r2SCAN meta-GGA run on Sr3Zn4In2 (C2/m) finished: hyperbolic spectral bandwidth Δ(ħω) = 0.00 eV, average interband ε₂ between 800 and 2500 nm = 34
r2SCAN meta-GGA run on La3Pd2Cu (P4/mmm) finished: CIE 1976 lightness = 76, a* = -4, CIELAB b* (+ yellow, − blue) = 0.00, C*ab = 4
r2SCAN+rVV10 shifted to the HSE06 gap run on KSrBiCl6 (P-31c) finished: n(E ⊥ c) at 589 nm = 1.83, c-axis refractive index at 589 nm = 1.80
r2SCAN meta-GGA run on Hf4MnCu (P4/mmm) finished: CIE 1976 lightness = 77, a* = 3, CIELAB b* (+ yellow, − blue) = 2, C*ab = 3
HSE06 hybrid DFT run on MgCdO2 (I-42d) finished: calculated Eg (direct) = 2.65 eV, calculated electronic band gap Eg with SOC included = 2.65 eV
r2SCAN meta-GGA run on K4MgZnSn2 (C2/m) finished: Sn 5p orbital occupancy per atom = 4.1, DOS-weighted average of E − E_VBM over occupied Sn 5p states = -1.05 eV
r2SCAN meta-GGA run on AcPaNi2Si2 (P-3m1) finished: density of states at the Fermi level with spin-orbit coupling = 0.32 per eV per atom
r2SCAN meta-GGA run on HfZrPt4Zn2 (P4/mmm) finished: ε2^inter(3 eV) = 17, ε2^inter(5 eV) = 11
r2SCAN meta-GGA run on Ti3WGa2 (P4/mmm) finished: net spin magnetic moment including spin–orbit interaction = 0.63 μB per formula unit
r2SCAN meta-GGA run on SrAs2P (C2/m) finished: Re(ε) at 633 nm = 15, imaginary part of the dielectric function at 633 nm = 6.1
r2SCAN meta-GGA run on NaAlGe2O6 (C2/c) finished: Eg (r2SCAN, no SOC) = 4.29 eV
r2SCAN meta-GGA run on V5MoGe2 (P-4m2) finished: shear modulus of elasticity = 94.3 GPa, Young's modulus of elasticity = 246 GPa, Poisson's coefficient ν = 0.30, density = 7.59 g cm⁻³, K = 208 GPa, universal anisotropy index A^U = 0.16